DFT results

The reaction [CH3S]* + Ru(tmm)(CO)3 → [CH3S]Ru(tmm)(CO)2* + CO (Ru(tmm)(CO)3 = tricarbonyl(trimethylenemethane)ruthenium) at a full inhibitor layer of methanethiol (bound by MeSH → CH3S* + ½ H2; 6.3 per nm²), less one molecule per cell, on clean (0001) surface of ruthenium (1.57 nm² cell, gas at 10 Pa) was studied in transition-state theory on rev-vdW-DF2//r2SCAN+rVV10 (remark: not checked against measurements; a spectator ligand has slipped on or left its metal; from a constrained structure, not a true saddle; the product can fall back, so it assumes a further step that takes 1 s; the separated products may be too high; with estimated vibrations), where its log10 of the net rate per site in s⁻¹, ignoring competing reactions (150 °C) equals -10.0, its log10 of the net rate per site in s⁻¹, ignoring competing reactions (250 °C) equals -8.3 and its log10 of the net rate per site in s⁻¹, ignoring competing reactions (350 °C) equals -6.9. Within HSE06-D3(BJ)//r2SCAN+rVV10, the reaction Ni(HCOO)2* → Ni vacancy + Ni(HCOO)2(g) at a top Ni atom (originally bonded to 5 Cl) on NiCl$_2$ surface with (10-14) orientation (1.44 nm² cell) (remark: not checked against measurements; another spin state is close in energy) is found to have a desorption energy of the etch product of 2.78 eV. A surface O atom (bonded to Si, and to Si of the adsorbate; 0.3 Å below the adsorbate-free surface's top heavy atom) beside the adsorbed product of the step O-SiMe3* + O3 → O-SiMe2(CH2-OOOH)* (earlier: SiMe3(NMe2) binds at O-H and loses NMe2 as HNMe2) on α-cristobalite SiO$_2$(101) slab with single (Q3) silanols at a coverage of 4.9 nm⁻² (coverage 0.61 per nm²) was studied in PBEsol ΔSCF on r2SCAN+rVV10 geometries (remark: its lab check passed, but had no case like this; the product may have lower forms), where its core-level O 1s binding energy (from the vacuum level of the adsorbate-free surface, calibrated to one measured line) equals 537.60 eV and its core-level O 1s binding-energy shift (relative to the substrate's own line) equals -0.35 eV. LaIr3Ge2 (P6/mmm) (r2SCAN structure) was studied in HSE06 + Boltzmann transport with a constant mean free path (remark: the same calculation in r2SCAN missed its lab check; so anisotropic that a polycrystal's value can lie far from the mean), where its apparent carrier density from the size of the mean Hall coefficient at 295 K equals 2.19 ×10²² cm⁻³ and its Hall mobility at 295 K per nm of mean free path equals 1.60 cm²/(V s). Within scalar-relativistic r2SCAN, a free pair of neutral krypton and silver atoms (lowest electronic state found) is found to have a highest occupied orbital energy (0.3 Å apart) of -2.17 eV, a highest occupied orbital energy (0.35 Å apart) of -2.33 eV, a highest occupied orbital energy (0.4 Å apart) of -2.37 eV, a highest occupied orbital energy (0.45 Å apart) of -2.83 eV, a highest occupied orbital energy (0.5 Å apart) of -2.63 eV and a highest occupied orbital energy (0.6 Å apart) of -2.90 eV. the reaction [Al(H$_3$SiO$_4$)(H$_2$O)$_5$]²⁺ + H$_3$SiO$_4$⁻ ⇌ [Al(H$_3$SiO$_4$)$_2$(H$_2$O)$_4$]⁺ + H$_2$O in aqueous solution (ligand, in any protonation state: silicate) was studied in PBE0-D3(BJ)/SMD//B3LYP-D4 with no outer waters (remark: the same calculation in ωB97M-V/SMD missed its lab check; the method's mean absolute error on like measurements is 8.8 log units), where its log10 of the binding constant at 25 °C equals 17.4. Within r2SCAN meta-GGA, a-InGaZnO (In:Ga:Zn = 1:1:2) with one O atom replaced by N (at an O site originally bonded to Ga at 1.83 Å, Zn at 1.95 Å, Zn at 1.97 Å, Zn at 2.05 Å) (remark: a learned potential made the glass; not checked against measurements, and a related check on crystals missed; a single hole may be bound too weakly; one site in one model; the holes would rather be in the valence band) is found to have an effective correlation energy U of 0.64 eV. Within r2SCAN on r2SCAN+rVV10 geometries, a free-standing (110) film of 12 cation layers cut from cubic (Fm-3m) ZrO2 (bare, held to its symmetry) (remark: not checked against measurements; keeps its phase only while its symmetry is held) is found to have a surface energy (mean of both faces) of 1.51 J/m², an energy relative to the bulk monoclinic (P21/c) phase of 453.8 meV per cation and a magnitude of the difference between its faces' vacuum levels of 0.00 eV. Within HSE06 on r2SCAN geometries, a Zn atom (neighbours O at 1.98, 1.99 and 2.01 Å; H at 1.73 Å; nearest metal Ga at 3.13 Å; 1.73 Å from the defect) at interstitial H (charge -1; as H on metal; nearest metals Zn at 1.7 Å, Zn at 1.8 Å, Zn at 3.5 Å, Ga at 3.6 Å and In at 3.7 Å) in low-density a-InGaZnO$_4$ (ρ = 5.24 g/cm³) (remark: such values missed their lab check; a learned potential made the glass; usually not the lowest form at this charge; includes a lasting rearrangement of the glass) is found to have a quadrupole coupling C_Q of ⁶⁷Zn of -9.2 MHz and a field-gradient asymmetry η of 0.22. An O atom (bonded to 2 In, 1 Ga and 1 Zn; 3.75 Å from the defect) at interstitial H (charge -1; as a hydroxyl; nearest metals Zn at 2.3 Å, Zn at 2.5 Å, In at 2.8 Å, In at 2.8 Å and Zn at 2.9 Å) in amorphous In-Ga-Zn oxide (In:Ga:Zn = 3:1:2) was studied in HSE06 on r2SCAN geometries (remark: such values missed their lab check; a learned potential made the glass; it may ionize in a larger cell; metals trap two of the electrons, and in HSE06 such forms are almost never as stable as charge +1), where its quadrupole coupling C_Q of ¹⁷O equals 2.09 MHz. a shorted capacitor of polar (Pca21) Hf0.5Zr0.5O2 (001) between Mo(110) electrodes (8 cation planes thick, ordered alloy, bcc Mo strained to fit the film, abrupt single-domain model, polarization counted from cubic fluorite, with 1/6 O removed for each outermost cation at its top interface, at the bottom electrode) was studied in PBEsol with a finer k-mesh on r2SCAN+rVV10 geometries (remark: the same calculation in r2SCAN+rVV10 missed its lab check; includes any change in the interface's bonding), where its change in the electron barrier on polarization switching (pointing away from the electrode minus toward it) equals 0.21 eV. the gas-phase ion-pair formation e⁻ + InBr3(py) → InBr2(py)⁺ + Br⁻ + e⁻ (py: pyridine) was studied in ωB97M-V//ωB97X-D3(BJ) (remark: not checked against measurements), where its thermochemical threshold energy at 0 K equals 6.51 eV. The reaction N-H* + MoCl5 → N-MoCl4* + HCl at a full inhibitor layer of butylamine (bound by BuNH2 → C4H11N*; 1.7 per nm²), less one molecule per cell, on amorphous Si$_3$N$_4$ with surface densities of 4.3 NH$_2$ and 4.3 NH per nm² (1.16 nm² cell, gas at 10 Pa) was studied in transition-state theory on r2SCAN+rVV10 (remark: not checked against measurements; an unconfirmed saddle; its edge-sharing tetrahedra may be unusually reactive; one patch of a glass that a learned potential made; the slab has a lower form; with estimated vibrations), where its Arrhenius activation energy of the reaction from the adsorbed state (400 °C) equals 0.42 eV, its log10 of the prefactor of the reaction from the adsorbed state in s⁻¹ (400 °C) equals 13.2, its log10 of the rate constant of the reaction from the adsorbed state in s⁻¹ (400 °C) equals 10.1, its log10 of the reverse rate constant in s⁻¹ (400 °C) equals 10.0 and its log10 of the reaction probability per collision (400 °C) equals 0.0. m-phase HfO$_2$ (P21/c), Sn dopant at 3.12% of cation sites, non-charge-compensated O vacancies at 1.56% of O sites (stress-free, one quasi-random Hf31SnO63 cell) was studied in r2SCAN+rVV10, where its mean Born effective charge of Sn equals 3.42 e, its mean Born effective charge of Hf equals 5.16 e and its mean Born effective charge of O equals -2.59 e. HN(CH$_3$)$_2$* on Cu(111) was studied in rev-vdW-DF2, where its zero-point energy change on adsorption equals 0.06 eV, its net Bader charge on the adsorbate equals 0.08 e, its work function change on adsorption (one adsorbate per 0.9 nm²) equals -1.09 eV and its highest harmonic wavenumber of the adsorbate equals 3329 cm-1. Within PBE0-D3(BJ)//ωB97X-D3(BJ), the gas-phase dissociative electron attachment e⁻ + Sn(SiMe3)Cl3 → Sn(SiMe3)Cl2⁻ + Cl (remark: not checked against measurements) is found to have a thermochemical threshold energy at 0 K of 0.99 eV. Within ωB97M-V, the gas-phase reaction Ni(dmap)2 + NH3 → Ni(NH2)(dmap) + Hdmap (dmap: 1-dimethylamino-2-propoxo) (remark: not checked against measurements; the saddle lies below the separated products; unsure, as CCSD(T) disagrees; a ground state's spin is unsure; spin-contaminated; the products need a change of spin; the barrier from the reactants' complex may be much higher) is found to have an activation enthalpy at 298 K (one step, from separated reactants) of 69.1 kJ/mol, a Gibbs energy of activation at 298 K and 1 bar (one step, from separated reactants) of 113 kJ/mol, a Gibbs energy of activation at 500 K and 1 bar (one step, from separated reactants) of 144 kJ/mol, a Gibbs energy of activation at 700 K and 1 bar (one step, from separated reactants) of 174 kJ/mol and an activation entropy at 298 K and 1 bar (one step, from separated reactants) of -147 J/(mol K). The Vac$_{\mathrm{Ge}}$-O$_{\mathrm{i}}$ complex in diamond-cubic germanium (at the measured lattice, charge -1, spin 1/2, about Cs symmetry, nucleus: Ge with 4 Ge at 2.47 to 2.55 Å, 2.55 Å from the atom with the most spin) was studied in HSE06 hybrid DFT (remark: probably depends on the cell's size; sensitive to the k-mesh; the isotropic part lacks core polarization), where its principal ⁷³Ge hyperfine value (smallest in size) equals -31.5 MHz, its principal ⁷³Ge hyperfine value (middle in size) equals -32.6 MHz and its principal ⁷³Ge hyperfine value (largest in size) equals -38.0 MHz. An H atom (neighbours Zn at 1.72 Å (which has 5 O), Zn at 1.81 Å (4 O); nearest O at 2.49 and 2.53 Å) with the most spin in its sphere at interstitial H (charge 0; as H on metal; nearest metals Zn at 1.7 Å, Zn at 1.8 Å, Ga at 3.2 Å, Ga at 3.3 Å and Ga at 3.3 Å) in amorphous Ga-Zn oxide (Ga:Zn = 1:1) was studied in HSE06 on r2SCAN geometries (remark: a learned potential made the glass; the structure isn't a minimum in HSE06; this form is never the stable one in HSE06), where its isotropic ¹H hyperfine coupling equals 864 MHz, its principal ¹H hyperfine value (smallest in size) equals 860 MHz, its principal ¹H hyperfine value (middle in size) equals 863 MHz and its principal ¹H hyperfine value (largest in size) equals 868 MHz. H$_2$Se adsorbed on clean Si(100)-(2×2), primitive cell, buckled dimers (coverage 0.85 per nm², reacted: split into SeH (on Si) and H (on Si), 1 Se-H bond opened) was studied in r2SCAN+rVV10, where its shortest bond from adsorbate Se to surface Si equals 2.30 Å and its shortest bond from adsorbate H to surface Si equals 1.49 Å. Within r2SCAN-D4/SMD//B3LYP-D4, aqueous Si–N cleavage of the Si(NHSiH$_3$)$_3$-NH$_2$ cluster model of SiN_x with water as the reactant and HF as the promoter (3 further explicit waters, etchant at 1 mol/L, an alternative to the lowest path found, associative path) (remark: this method missed its lab check; ωB97M-V's Si-N barriers are far below those from measured etch rates) is found to have a Gibbs energy barrier at 25 °C (largest rise from the reactants or any minimum reached first) of 86.8 kJ/mol. The F$_{\mathrm{O}}$-H$_{\mathrm{i}}$ complex in sinoite (disilicon dinitride oxide) (charge -1, spin 1/2, about Cs symmetry, nucleus: H with 2 Si at 1.76 to 1.77 Å, part of the defect, 1.76 Å from the atom with the most spin) was studied in HSE06 hybrid DFT (remark: this charge is never the stable one), where its principal ¹H hyperfine value (smallest in size) equals 258 MHz, its principal ¹H hyperfine value (middle in size) equals 260 MHz and its principal ¹H hyperfine value (largest in size) equals 269 MHz. Within PBE0-D3(BJ)/SMD//B3LYP-D4, the conversion of H$_2$O and Si(OH)(GeH$_3$)$_2$(SiH$_3$) to Si(OH)$_2$(GeH$_3$)$_2$ and SiH$_4$ in an aqueous medium (undissociated molecules at 1 mol/L in pure water, no explicit solvent) (remark: checked against only a few measurements) is found to have a Gibbs energy of reaction at 25 °C of -79.2 kJ/mol. Co_3 on F-terminated TiN(111), F filling every site of the next N layer (lowest heaped or upright form) was studied in r2SCAN+rVV10 (remark: an idealized termination), where its shortest Co-Co distance within the cluster equals 2.22 Å, its shortest distance to a surface F atom equals 2.01 Å, its net Bader charge on the cluster equals 0.82 e, its net Hirshfeld spin moment on the cluster equals 5.9 μB and its adhesion energy against the free cluster frozen in this shape (positive if bound) equals 0.83 eV.